DFT results

[r²SCAN] BiPaHfO6 [C2/m]: volumetric mass density = 10.33 g/cm^3, E_hull (compound itself excluded from the hull) = 68 meV atom⁻¹, cohesive energy E_c = 6.66 eV per atom
[r²SCAN] Ba2NiRuTe6 [P-1]: volumetric mass density = 6.21 g/cm^3, E_hull (compound itself excluded from the hull) = 204 meV atom⁻¹, cohesive energy E_c = 3.70 eV per atom
[r²SCAN] Ru2VSb [Fm-3m]: volumetric mass density = 10.33 g/cm^3, E_hull (compound itself excluded from the hull) = 72 meV atom⁻¹, cohesive energy E_c = 5.17 eV per atom
[r²SCAN] SrHfO3 [Pnma]: volumetric mass density = 7.64 g/cm^3, E_hull (compound itself excluded from the hull) = -49 meV atom⁻¹, cohesive energy E_c = 6.99 eV per atom [experiment: density = 7.6 g/cm³ (orthorhombic perovskite)]